Q: What does DFT-r2SCAN give for N2Sc8Si3Sn (Amm2)?
A: The computed bandgap is 0.00 eV.

Q: What does DFT-r2SCAN give for CoNiSi2 (P21) (applied [010]–[001] shear of +1.8%)?
A: The mean nearest-neighbor separation is 2.313 angstrom, the shortest Si nearest-neighbour distance is 2.286 angstrom and the longest Si–X distance (X = first-shell neighbor) is 2.777 angstrom.

Task: estimate the r²SCAN+rVV10 result for TiMnIrPd (P42/mmc).
Answer: ΔH_f -0.66 eV/atom

Q: What does MACE-MPA-0 (machine-learned potential) give for Ag2NbO6Ta (R3)?
A: The V/N is 12.7 A^3/atom.

Q: What does r²SCAN-L give for MoRu5 (Cmmm) ((001) biaxial strain, ε = +2%)?
A: The near-Fermi-level density of states (DOS, window half-width ≈ 0.2 eV) is 1.118 states/eV per atom.

Task: estimate the DFT-r2SCAN result for Cl6PdSr (R-3).
Answer: V/N 25.9 A^3/atom

Q: What does DFT-PBEsol give for GeNi (P213) (uniaxially strained by +2% along [111], zero transverse strain) (remark: doubtful: the average over energy may be far from the value at the Fermi level itself, and can even change the other way)?
A: The near-Fermi-level density of states (DOS, window half-width ≈ 0.2 eV) is 0.425 states/eV per atom.

Q: What does r²SCAN+rVV10 give for Hf4TiAl3 (Fmmm) (+4.5% biaxial strain in the (001) plane)?
A: The near-Fermi-level density of states (DOS, window half-width ≈ 0.2 eV) is 0.937 states/eV per atom.

Q: What does r²SCAN+rVV10 give for Bi3SbSe2Te4 (Pm)?
A: The optical transition energy (median) is 2.367 eV.

Task: estimate the DFT-r2SCAN result for Cr5V3 (P4/mmm) ((110) biaxial strain, ε = -1%).
Answer: near-Fermi-level density of states (DOS, window half-width ≈ 0.2 eV) 0.599 states/eV per atom and ⟨σ_∥⟩ (tension positive) -3.763 GPa

Task: estimate the LAK result for Br2I2Rb2Sn (I4/mmm) (constrained to the Rb2GeBr2I2 lattice).
Answer: CBM effective mass 0.16 m0

Task: estimate the PET-OMat-S (machine-learned potential) result for GeNb7 (I4/mmm) (-3% uniaxial strain parallel to [110]).
Answer: E(ε) − E(0) 4.616 meV/atom and σ_uniaxial (tensile > 0) -2.757 GPa

Task: estimate the DFT-r2SCAN result for MgO3Sn (P4/mbm).
Answer: strong optical absorption onset E_onset at 10 μm⁻¹ 4.272 eV, optical reflectivity at a wavelength of 589 nm 10.76 %, refractive index at 589 nm 1.976, absorption index k at 589 nm 0.000, refractive index at 193 nm 2.146 and absorption index k at 193 nm 0.480

Task: estimate the MACE-MPA-0 (machine-learned potential) result for LuOPZn (R-3m) (-1.2% uniaxial strain parallel to [0001]).
Answer: V/N 15.9 A^3/atom

Task: estimate the DFT-PBEsol result for S2Se2V5 (C2/m) ((001) biaxial strain, ε = +1.2%).
Answer: near-Fermi-level density of states (DOS, window half-width ≈ 0.2 eV) 0.671 states/eV per atom, E(ε) − E(0) 3.356 meV/atom and ⟨σ_∥⟩ (tension positive) 3.099 GPa

Q: What does DFT-r2SCAN give for Rh5Ta3 (Cmmm) ((010) biaxial strain, ε = +1.2%)?
A: The near-Fermi-level density of states (DOS, window half-width ≈ 0.2 eV) is 0.740 states/eV per atom, the E(ε) − E(0) is 4.889 meV/atom and the ⟨σ_∥⟩ (tension positive) is 4.325 GPa.